HSE06 on r2SCAN geometries predicts that a Zn atom (bonded to 4 O at 1.89 to 2.00 Å) in amorphous InZnO_x (In/Zn = 1/3) (defect-free quenched configuration #7) (remark: such values missed their lab check; a learned potential made the glass) has a ⁶⁷Zn NQCC (C_Q) of -16.8 MHz.

LAK on r2SCAN geometries gives a Zn atom (bonded to 4 O; 2.68 Å from the defect) at an O vacancy with one H 2.1 Å away (charge -1; as H on metal; the missing O was bonded to 2 In and 2 Zn; the metals nearest to the vacant site are In at 1.4 Å, Zn at 2.2 Å, Zn at 2.6 Å, Zn at 2.7 Å and In at 2.7 Å) in amorphous indium gallium zinc oxide with an atomic ratio of In:Ga:Zn = 5:1:6 (remark: such values missed their lab check; a learned potential made the glass; the structure isn't a minimum in HSE06; it may ionize in a larger cell; metals trap two of the electrons, and in HSE06 such forms are almost never as stable as charge +1; the sign means little, as η is near 1) a ⁶⁷Zn NQCC (C_Q) of 13.0 MHz.